Simulation summary

We ran DFT-PBE on Si2N2O (Cmc21) (+1% biaxial strain in the (001) plane) and found that its longest Si bond length in the first coordination shell is 1.751 angstrom and its strain perpendicular to the (001) plane is -0.313 %.